{"compound": "Zn-doped rock-salt CaO (8 Zn replacing Ca in 16 formula units)", "system": "SQS, no configurational averaging, zero stress, space group: P1, pseudocubic axes: a ≤ b ≤ c", "method": "PBEsol on r2SCAN+rVV10 geometries", "remark": "not checked against measurements", "mean Born effective charge of Zn along a [e]": 2.26, "mean Born effective charge of Zn along b [e]": 2.22, "mean Born effective charge of Zn along c [e]": 2.21, "mean Born effective charge of Ca along a [e]": 2.43, "mean Born effective charge of Ca along b [e]": 2.42, "mean Born effective charge of Ca along c [e]": 2.42}